First-principles data

crystal; space group; case; theory; remark; result
*N2H4 + *F → *NH2NH + *HF on Rh(111); -; -; rev-vdW-DF2; -; "N–H distance in the transition state, breaking bond 1.70 Å; length of the forming H-F bond in the transition state 0.98 Å; abs(ν_imag) at the TS, rigid slab 127 cm⁻¹; net QTAIM charge on the adsorbate in the transition state -0.26 e; zero-point energy contribution to the forward activation barrier -0.06 eV"
slab model of the monoclinic ZrO2 (110) surface (P21/c, free-standing, 8 cation layers); -; 1 O replaced by NH on each surface per 39 Å² cell; r²SCAN+rVV10; not checked against measurements; "ECoN in cation layer 1 from the surface (mean of both sides) 5.3; ECoN in cation layer 2 from the surface (mean of both sides) 6.4; ECoN in cation layer 3 from the surface (mean of both sides) 6.7; ECoN in cation layer 4 from the surface (mean of both sides) 6.7"
Al0.67Sc0.33N (wurtzite), O content 6.25% of anion sites, compensating cation vacancies 2.08% of cation sites; -; zero stress, one Al31Sc16N45O3 special quasirandom structure (SQS); LDA; the same calculation in r2SCAN+rVV10 missed its lab check; "ε_xx^∞ (x ⊥ c) 5.22; electronic contribution-only relative permittivity ε_∞,33, 3 ∥ c 5.45"
clean Co(0001); -; "reaction Ru(dmbd)(CO)3 → C9H9O3Ru* + H* (by C-H scission; Ru(dmbd)(CO)3 = tricarbonyl(2,3-dimethylbutadiene)ruthenium), supercell area 0.84 nm², p_gas = 10 Pa"; transition-state theory on r²SCAN+rVV10; "this method missed its lab check on sticking probabilities; crowded by its periodic images; with estimated vibrations"; "Arrhenius E_a of the reaction from the adsorbed state at 250 °C 0.53 eV; lg(A/s⁻¹) for the forward reaction of the adsorbed reactant, T = 250 °C 13.3; log10 of the forward rate constant from the adsorbed state (s⁻¹) at 250 °C 8.2; decadic logarithm of the reverse reaction rate constant, k in s⁻¹, at 250 °C 6.2; log10 of the probability of reaction per gas-surface collision at 250 °C 0.0"
aqueous cleavage of the Si-O bond of Si(OSi(OH)3)2(OH)-OSi(OH)3 (a cluster model of SiO2) by OH⁻; -; 3 additional explicit waters, etchant concentration 1 mol/L, associative mechanism, alternative to the lowest-energy path located; LC-ωPBE-D3(BJ)/SMD//B3LYP-D4; this method missed its lab check; effective activation Gibbs energy at 25 °C (maximum rise above the lowest preceding minimum, reactants included) 75.1 kJ/mol
amorphous HfO2 with 6.7 OH per nm²; -; reaction O-H* + hexyne → O-(hexyne·H)* (hexyne = 3-hexyne), 1.19 nm² cell, gas at 10 Pa; transition-state theory on rev-vdW-DF2//r²SCAN+rVV10; "this method missed its lab check on sticking probabilities; a lower path may exist; one patch of a glass that a learned potential made"; "log10 of the net rate per site in s⁻¹ at 150 °C, for this reaction in the absence of competing ones -13.0; log10 of the net rate per site in s⁻¹ at 250 °C, for this reaction in the absence of competing ones -10.9; log10 of the net rate per site in s⁻¹ at 350 °C, for this reaction in the absence of competing ones -9.5; log10 of the net rate per site in s⁻¹ at 450 °C, for this reaction in the absence of competing ones -8.4"
Mg at the (10-12)[1-210] symmetric tilt grain boundary in hcp Ru; -; substituting for Ru 1.3 Å from the boundary plane, one solute atom per 0.69 nm²; r²SCAN; this method missed its lab check; energy change on moving the solute from a substitutional site in bulk Ru to the segregation site -0.37 eV
In-Ga-O in the amorphous phase (In:Ga at. ratio 1:1); -; "O atom (neighbours Ga at 1.88 Å (which has 4 O), In at 2.06 Å (5 O), Ga at 2.17 Å (4 O); 2.84 Å from the defect) at an O vacancy holding one H (charge +1; as H on metal; the missing O was bonded to 1 In and 2 Ga; nearest metals Ga at 1.8 Å, Ga at 2.2 Å, In at 2.5 Å, Ga at 2.8 Å and In at 3.6 Å)"; HSE06 ΔSCF on r²SCAN geometries; "not checked against measurements; a learned potential made the glass; without the cell's charged background, about 0.2 eV higher per unit of positive charge"; O 1s BE shift vs. mean O BE of the defect-free film -0.27 eV
In-Zn-O in the amorphous phase (In:Zn at. ratio 1:1); -; O atom (bonded to 1 In and 2 Zn at 1.91 to 2.09 Å), defect-free quenched configuration #2; r²SCAN; "such values missed their lab check; a learned potential made the glass"; "¹⁷O quadrupolar coupling constant C_Q 3.06 MHz; electric-field-gradient (EFG) asymmetry η 0.50"
AlCl/Mo(110) adsorption system; -; -; optB88-vdW//rev-vdW-DF2; "the same calculation in rev-vdW-DF2 missed its lab check; some starts fell apart, so it may be short-lived"; "adsorbate binding energy (negative = attractive) -2.66 eV; E_f [reference phases: Al(s), HCl(g), H2(g)] -2.46 eV"
cyclo[CH(SiH3)CHCHCHCH]* dissociation to (Cp)* and SiH3* over Si-terminated C49 TiSi2(021) (indexed with a < c < b); -; -; RPBE//rev-vdW-DF2; the barrier may be too low, as DFT didn't follow the whole path; "forward activation barrier from the adsorbed reactant 1.03 eV; E_TS relative to the gas-phase reactant 0.91 eV"
F-doped amorphous Ga-Zn-O (one F_O, Ga:Zn = 5:1); -; in place of an O atom that had three Ga neighbors at 1.84, 1.92 and 1.96 Å, Fermi level at the bottom of the conduction band, with 1/2 F2 and 1/2 O2 as references; HISS; "a learned potential made the glass; not checked against measurements; one site in one model"; "formation energy at charge +1 0.43 eV; formation energy at charge -1 0.81 eV"
tetragonal BaAu2Sn2; No. 129; r²SCAN geometry; r²SCAN + Boltzmann transport with a constant mean free path; "this method missed its lab check; so anisotropic that a polycrystal's value can lie far from the mean"; "apparent Hall density at T = 295 K based on the magnitude of the average R_H 2.71 ×10²² cm⁻³; Hall mobility per nm of mean free path at 295 K 1.44 cm2/V·s"
the reaction Mo(NH)F* + H* → Mo(NH)* + HF* on Mo/N-terminated β-Mo2N(001); -; -; harmonic transition-state theory on optB88-vdW//rev-vdW-DF2; "the same calculation in rev-vdW-DF2 missed its lab check on barriers; the program warned about an electronic state; the barrier may be far too high, as the path may not begin at the reactant's lowest pose"; common logarithm of the rate constant of the back reaction in s⁻¹ per site, at 300 °C and unit coverages 10.5
α-Ga2O3; R-3c; Cu on Ga's site; HSE06; "less sure for a partly filled d or f shell; the host's gap may be too narrow; this method missed its lab check"; "(0/1-) CTL above the VBM 2.16 eV; (0/1-) CTL below the CBM 2.48 eV"
4H-silicon carbide; -; S replacing Si (SSi), 4H polytype, charge 0, on the Si site with 4 C at 1.88 to 1.89 Å, atom: S with 3 C at 1.80 to 1.81 Å, part of the defect; r²SCAN; -; ground-state q_Bader(S) 0.27 e
polar orthorhombic (Pca21) Hf0.5Zr0.5O2 with Al on 6.25% of the cation sites and W on 3.12% of the cation sites; -; zero stress, one Zr15Hf14Al2WO64 special quasirandom structure (SQS); r²SCAN+rVV10; not checked against measurements; "a lattice parameter 5.258 Å; unit-cell edge b 5.004 Å; cell length c 5.043 Å"
Cl on S's site beside a vacancy of S across the layer in free-standing monolayer 2H-MoS2; -; -; HSE06; -; "stable charge state at midgap Fermi level 0.00 e; highest thermodynamically stable charge state 1 e; lowest thermodynamically stable charge state -1 e"
gaseous Ta(NMe2)4; -; name: tetrakis(dimethylamido)tantalum; binary-encounter-Bethe (BEB) theory on Hartree-Fock orbitals with an ωB97M-V threshold; "not checked against measurements; Hartree-Fock's electronic state may differ from DFT's"; "rate coefficient for ionization by electron impact (Maxwell–Boltzmann distribution, k_BT_e = 2 eV) 2.3e-15 m³/s; rate coefficient for ionization by electron impact (Maxwell–Boltzmann distribution, k_BT_e = 3 eV) 1.1e-14 m³/s; rate coefficient for ionization by electron impact (Maxwell–Boltzmann distribution, k_BT_e = 5 eV) 5.4e-14 m³/s; rate coefficient for ionization by electron impact (Maxwell–Boltzmann distribution, k_BT_e = 10 eV) 2.6e-13 m³/s"
gas-phase ion-pair formation e⁻ + SiI(OMe)3 → Si(OMe)3⁺ + I⁻ + e⁻; -; -; ωB97M-V//ωB97X-D3(BJ); not checked against measurements; thermodynamic threshold (T = 0 K) 6.65 eV
F⁻-mediated Si–N bond scission in aqueous solution at a Si(NH2)-NH vertex of the Si4(NH)6 cage (silicon nitride cluster model, H on the other vertices); -; microsolvated by 3 extra waters, 1 mol/L etchant, associative route; ωB97M-V/C-PCM//B3LYP-D4; this method missed its lab check; "free energy of the pre-reaction complex with respect to the isolated reactants at 25 °C 37.1 kJ/mol; first transition-state free energy referenced to the reactants at infinite separation (silicon–fluorine bond formation, 25 °C) 58.6 kJ/mol; free energy of intermediate 1 (adduct) at 25 °C with respect to the separated reactants 38.4 kJ/mol; ΔG‡(TS2, H transfer) measured from the separated reactants at 25 °C 59.3 kJ/mol; Gibbs energy ΔG of the 2nd intermediate (addition complex) relative to the infinitely separated reactants at 25 °C 44.4 kJ/mol; free energy of adduct intermediate IM3 with respect to the isolated reactants at 25 °C 45.8 kJ/mol"
CoCl2(10-14); -; ligand transfer Cl* + HCOOH → HCOO* + HCl, which hands HCOO to a top Co atom (originally bonded to 5 Cl), 1.49 nm² cell; rev-vdW-DF2//r²SCAN+rVV10; not checked against measurements; "adsorption energy of the unreacted molecule (negative = exothermic) -0.75 eV; energy change of reaction, separated reactants to products after desorption 0.32 eV; reaction energy before product desorption, relative to the separated reactants 0.14 eV; ΔE_des of the gaseous product 0.18 eV; ΔE (separated reactants → separated products, most stable surface structure found) 0.22 eV"
zinc-blende gallium arsenide; No. 216; pair made of Si replacing Ga and Si replacing As (SiGa–SiAs), charge 0, C3v symmetry, local vibrational mode: the 4th highest of 4; r²SCAN; may lie within the host's longitudinal optical band; "kinetic energy distribution (KED) fraction for the 2nd most contributing of 3 As atoms located 2.41 Å from the defect Si 0.05; proportion of the vibrational mode's kinetic energy carried by an As neighbour 2.41 Å away from the Si of the defect (3rd greatest share of 3 such neighbours) 0.04; vibration angle from a ⟨111⟩ direction for one of the two defect Si atoms 0 degrees"
two-atom system of uncharged Co and Cd in free space; -; lowest state found, referenced to the free atoms; scalar-relativistic CCSD(T); not checked against measurements; "pair interaction energy at an interatomic distance of 1.6 Å 11.82 eV; pair interaction energy at an interatomic distance of 1.8 Å 5.020 eV; pair interaction energy at an interatomic distance of 2 Å 2.049 eV; pair interaction energy at an interatomic distance of 2.2 Å 0.814 eV; pair interaction energy at an interatomic distance of 2.4 Å 0.365 eV"